Simulation summary

Formula; Symmetry; Case; Method; Electron effective mass m* [m_0]
HfNiSi; F-43m; -; PBE; 0.64
ordered Sc0.5In0.5N; P-4m2; biaxial ε∥ = -1%, (001) plane; PBEsol; 0.27